crystal	space group	case	method	remark	result
WTiSe3Te	-	sheet	PBEsol	doubtful	WF 5.50 eV
BaAu3Ga4	P4/mmm	-	LDA	-	density of states N(E) averaged over approximately EF ± 0.2 eV 0.426 states/eV per atom
cubic SrHfO3	Pm-3m	-	r2SCAN	-	average volume per atom 13.8 Å³ per atom
Fe5Co4Pd	P4/mmm	under biaxial strain of +0.5% in the (001) plane	PBEsol	-	a-axis length 2.767 angstrom; lattice parameter c 14.98 angstrom; density 8.998 g/cm³; average nearest-neighbor distance 2.441 angstrom; smallest first-neighbour distance of palladium 2.645 angstrom; first-shell Pd bond distance (max.) 2.767 angstrom
HfZrMo4	F-43m	at 10 GPa	PBEsol	-	lowest zone-center optical phonon frequency (negative if imaginary) 149.2 cm-1
Tl2Ge2Br3I3	Cm	-	LAK	doubtful: it includes the strain energy of another functional's geometry	formation enthalpy -0.75 eV/atom
CoPt3Ge2Si2	Pm	-	PBE	-	mean bond length between the Pt site and its 10 nearest neighbours 2.710 angstrom
Ti2Ru4IrAl3	P4mm	-2.4% biaxial strain in the (001) plane	PBEsol	-	E_strain 22.92 meV atom⁻¹; mean in-plane stress σ∥ (positive = tensile) -11.23 GPa